Simulation summary

- intermetallic ScPd₄Ga₂Al in R3̄m: SOGGA electronic DOS in a window of about ±0.2 eV centered on the Fermi energy 0.423 states/eV per atom
- (112̄0) intermetallic Ca₄PdAu₂Ag surface in R3̄m, 10.1 Å thin film: r²SCAN electronic DOS in a window of about ±0.2 eV centered on the Fermi energy 0.591 states/eV per atom
- Ti₃Se₄ (titanium selenide) in C2/m, (010) slab, 8.7 Å thin film: optB88-vdW electronic DOS in a window of about ±0.2 eV centered on the Fermi energy 0.880 states/eV per atom
- VTiSi₄ (vanadium titanium silicide) in F222, (110) slab, 8.1 Å thin film: r²SCAN electronic DOS in a window of about ±0.2 eV centered on the Fermi energy 0.583 states/eV per atom
- (010) intermetallic ScZrZn₃ surface in Cmcm, 12.7 Å thin film: SG4 electronic DOS in a window of about ±0.2 eV centered on the Fermi energy 0.900 states/eV per atom
- intermetallic FePd₅, thin (010)-oriented layer, t ≈ 11 Å, outermost Pd atoms replaced with Cu: HSE electronic DOS in a window of about ±0.2 eV centered on the Fermi energy 0.258 states/eV per atom, spin polarization near the Fermi level -18.87 %, largest local spin magnetic moment μ_spin 3.551 μ_B
- ZrMoTe4 in Cm, sheet, 2 layers: rVV10 (remark: doubtful: the average over energy may be far from the value at the Fermi level itself, and can even change the other way) electronic DOS in a window of about ±0.2 eV centered on the Fermi energy 0.703 states/eV per atom
- (100) intermetallic U₂Ir₂In surface in P4/mbm, 3.8 Å thin film: TM electronic DOS in a window of about ±0.2 eV centered on the Fermi energy 1.535 states/eV per atom, spin polarization near the Fermi level 47.89 %, largest local spin magnetic moment μ_spin 2.162 μ_B